Simulation summary

Compound; Symmetry; Case; Method; Remark; Result; experiment
PNCl2; Pnma; -; r2SCAN+D4; -; formation enthalpy -0.8 eV/atom; (NPCl2)4 (P42/n): formation enthalpy = -259.2 kcal/mol (combustion calorimetry)
TmPtGa; Pnma; -; r2SCAN meta-GGA; 4f levels left out; calculated band gap E_g 0.0 eV; -
CaPb2AuO6; Cmmm; wavelength: 633, thickness: 200; DFT (PBEsol); -; "b* (yellowness/blueness) -4; chroma C* 5; solar absorptance of a flat surface 73 %; visible light transmission (VLT) at 200 nm film thickness 5 %; energy width of the hyperbolic regime 0.58 eV; variation of reflectance R with polarisation at 633 nm 12 points"; -
PaRu; Cmcm; -; PBEsol, Reuss's bound at 300 K; -; bulk modulus in the Reuss approximation at room temperature calculated with the PBEsol functional 155 GPa; -
Cu2As3P; P-1; -; r2SCAN meta-GGA; -; formation enthalpy 0.0 eV/atom; -
In3BS3; P21/m; -; r2SCAN meta-GGA; -; "electron density-of-states effective mass 1.34 m_0; m*_e along the lightest axis 0.17 m_0; effective electron mass m_n* in the direction of largest mass 2.79 m_0; splitting between the lowest and next conduction bands at the conduction band minimum 0.90 eV; hole density-of-states effective mass 1.59 m_0; m_h* along the lightest direction 0.60 m_0"; -
TlCoS2; R-3m; -; r2SCAN meta-GGA; -; magnetic moment per atom 0.0 Bohr magnetons per atom; -
ZnI2·H2O; P21; -; r2SCAN meta-GGA; -; calculated band gap E_g 3.0 eV; -